initially adsorbate-free GaAs(110) slab with Cl added at an areal density of 3.0 nm⁻², recoil ejection of GaCl from the surface, outward-normal kick to the whole GaCl group incl. shared ligands, 3 Ga-As and 1 Cl-Ga bonds to the surface, Ga 1.91 Å below the highest atom, 1.35 nm² cell, 0 K, one trajectory, 5.882 eV recoil
functional: r²SCAN molecular dynamics
GaCl displacement along the outward normal at t = 16.54 fs: 0.530 Å
GaCl displacement along the outward normal at t = 35.43 fs: 1.04 Å
GaCl displacement along the outward normal at t = 59.98 fs: 1.57 Å
GaCl displacement along the outward normal at t = 88.41 fs: 2.05 Å
GaCl displacement along the outward normal at t = 125.55 fs: 2.53 Å
GaCl displacement along the outward normal at t = 172.67 fs: 3.01 Å